PET-MAD-S 1.6 (machine-learned potential) run on In2GeTe [I-42d] finished: volume = 32 Å3/atom
MACE-MPA-0 (machine-learned potential) run on Heusler ZrRu2Sn finished: volume = 17 Å3/atom
PBEsol run on Y2CoNiB2N2 [P-4m2] finished: volume = 11 Å3/atom
PBEsol run on KYTe2 [R3m] finished: volume = 34 Å3/atom
r2SCAN run on Zr2Mo2CN3 [Cmmm] finished: volume = 11 Å3/atom
r2SCAN run on HfZr2Au [P4/mmm] finished: volume = 21 Å3/atom
MACE-MPA-0+D3(BJ) (machine-learned potential) run on Na2Cu2SSe [Amm2] finished: volume = 21 Å3/atom
vdW-DF2 run on In2SbBi [I-42d] finished: volume = 42 Å3/atom